DFT results

Ge5Si (P-62m), (10-11) face, slab thickness 8.8 Å, H-passivated | HSE06 | slab thickness between the outermost non-H nuclei 8.661 Å | shortest distance between non-H atoms 2.363 Å
GeSi4 (I41/amd), (001) face, slab thickness 13.7 Å, H-passivated | r²SCAN | slab thickness between the outermost non-H nuclei 12.28 Å | shortest distance between non-H atoms 2.346 Å
SnGe5 (P21/m), (001) face, slab thickness 10.1 Å, H-passivated | r²SCAN | slab thickness between the outermost non-H nuclei 7.647 Å | shortest distance between non-H atoms 2.428 Å
Ge2Si3 (C2/c), (001) face, slab thickness 12.4 Å, H-passivated | HSE06 | slab thickness between the outermost non-H nuclei 11.83 Å | shortest distance between non-H atoms 2.333 Å
elemental silicon-III, (110) face, slab thickness 7.0 Å, H-passivated | GGA-PBEsol | slab thickness between the outermost non-H nuclei 6.769 Å | shortest distance between non-H atoms 2.308 Å
Sn2SiGe3 (I-4m2), (100) face, slab thickness 6.3 Å, H-passivated | r²SCAN | slab thickness between the outermost non-H nuclei 4.232 Å | shortest distance between non-H atoms 2.384 Å
SiSn (P4322), (110) face, slab thickness 8.5 Å, H-passivated | GGA-PBEsol | slab thickness between the outermost non-H nuclei 6.728 Å | shortest distance between non-H atoms 2.364 Å
GeSi2 (Pmna), (001) face, slab thickness 8.3 Å, H-passivated | HSE06 | slab thickness between the outermost non-H nuclei 6.904 Å | shortest distance between non-H atoms 2.340 Å
SnSiGe2 (Imm2), (110) face, slab thickness 11.8 Å, H-passivated | r²SCAN | slab thickness between the outermost non-H nuclei 11.37 Å | shortest distance between non-H atoms 2.372 Å
Ge2Si (P-3m1), (10-10) face, slab thickness 13.7 Å, H-passivated | HSE06 | slab thickness between the outermost non-H nuclei 12.59 Å | shortest distance between non-H atoms 2.350 Å
Sn2Si5 (C2/m), (001) face, slab thickness 9.2 Å, H-passivated | HSE06 | slab thickness between the outermost non-H nuclei 7.981 Å | shortest distance between non-H atoms 2.336 Å
Si3Ge2Sn (I-4m2), (100) face, slab thickness 8.0 Å, H-passivated | HSE06 | slab thickness between the outermost non-H nuclei 6.196 Å | shortest distance between non-H atoms 2.350 Å
Ge3Si2C (I-4m2), (100) face, slab thickness 7.4 Å, H-passivated | r²SCAN | slab thickness between the outermost non-H nuclei 5.716 Å | shortest distance between non-H atoms 1.990 Å
SnGe3 (Pmm2), (010) surface, 13.7 Å film, hydrogen-capped | r²SCAN | slab thickness between the outermost non-H nuclei 11.04 Å | shortest distance between non-H atoms 2.431 Å
elemental tin (Sn) (P63/mmc), (0001) face, slab thickness 3.8 Å, H-passivated | r²SCAN | slab thickness between the outermost non-H nuclei 0.838 Å | shortest distance between non-H atoms 2.804 Å
GeSi5 (P21/m), (010) face, slab thickness 7.7 Å, H-passivated | HSE06 | slab thickness between the outermost non-H nuclei 5.832 Å | shortest distance between non-H atoms 2.341 Å
SnGe4Si (Cm), (010) surface, 8.2 Å film, hydrogen-capped | HSE06 | slab thickness between the outermost non-H nuclei 6.299 Å | shortest distance between non-H atoms 2.390 Å
SnGe2Si2 (C2/m), (100) face, slab thickness 10.1 Å, H-passivated | HSE06 | slab thickness between the outermost non-H nuclei 8.066 Å | shortest distance between non-H atoms 2.393 Å
SnGe2 (Imma), (110) face, slab thickness 8.0 Å, H-passivated | r²SCAN | slab thickness between the outermost non-H nuclei 7.283 Å | shortest distance between non-H atoms 2.437 Å
SnSi3 (Pmmn), (100) face, slab thickness 10.1 Å, H-passivated | HSE06 | slab thickness between the outermost non-H nuclei 8.185 Å | shortest distance between non-H atoms 2.340 Å
SiGe (P-6m2), (0001) face, slab thickness 12.9 Å, H-passivated | r²SCAN | slab thickness between the outermost non-H nuclei 10.38 Å | shortest distance between non-H atoms 2.364 Å
GeSi3 (I-42d), (110) face, slab thickness 11.6 Å, H-passivated | HSE06 | slab thickness between the outermost non-H nuclei 9.713 Å | shortest distance between non-H atoms 2.340 Å
SnGe (P63/mmc), (10-10) face, slab thickness 11.2 Å, H-passivated | r²SCAN | slab thickness between the outermost non-H nuclei 9.875 Å | shortest distance between non-H atoms 2.444 Å
Sn2GeSi (I-42d), (110) face, slab thickness 6.4 Å, H-passivated | HSE06 | slab thickness between the outermost non-H nuclei 4.274 Å | shortest distance between non-H atoms 2.584 Å